Computed values

We ran HSE06+D3(BJ) on an O vacancy decorated with 2 H atoms in the interfacial region of amorphous SiO2 on monolayer MoS2 (depth in a-SiO2 = 1.8 Å, relative to interface 1) (remark: one site in one model; shallow levels aren't counted) and found that its stable charge state across the band gap of monolayer MoS2 is 0.00 e.
When the oxygen dangling bond (two hafnium neighbors) with added hydrogen close to the interface of amorphous HfO2 on single-layer MoS2 (depth in a-HfO2 = 1.2 Å, relative to interface 1) is calculated with r2SCAN+rVV10 (remark: one site in one model; shallow levels aren't counted; a lower structure may be missing), the stable charge state across the band gap of monolayer MoS2 is 0.00 e.